K3HgRu4O12 (space group R3) by r2SCAN => largest site-resolved magnetic moment 1.35 μB, saturation magnetic polarisation Js 0.01 T, magnitude of the spin polarisation of the Fermi-level density of states 22 %
Lu2Sc2GaAl3O12 (space group #2) by HSE06 => theoretical bandgap energy 6.8 eV
Be2SnO4 (space group #148) by r2SCAN => total magnetic moment per atom 0.0 μ_B/atom
K4Bi2H (space group #135) by r2SCAN => formation energy -0.3 eV atom⁻¹
ZnHfO3 (space group R-3) by r2SCAN => total magnetic moment per atom 0.0 μ_B/atom
Na2GeHTe3O12F (space group #8) by r2SCAN => formation energy -1.4 eV atom⁻¹
Y17Zr20N40 (space group #160) by PBEsol => total magnetic moment per atom 0.0 μ_B/atom
NiGe2 (space group Fm-3m), (111) surface, no spin by r2SCAN => specific surface energy 0.8 J/m²
SbTe2 (space group #164) by rev-vdW-DF2 => calculated density 6.55 g/cm3, energy above the lowest-energy combination of other phases 59 meV per atom, total DOS at the Fermi energy 0.67 per eV per atom
MgZnGaS3Cl (space group P21/c), (100) surface by r2SCAN => IP 7.1 eV
Lu2SeS2 (space group #15), vacant Lu site by the study of a defect (r2SCAN+rVV10, against HSE06's band edges, with one trapped carrier's self-interaction removed) => mid-gap defect formation energy in the most favourable chemical-potential limit 1.42 eV
Co3Rh2Pd4 (space group #166) by r2SCAN => G-modulus 84 GPa, Young's modulus 223 GPa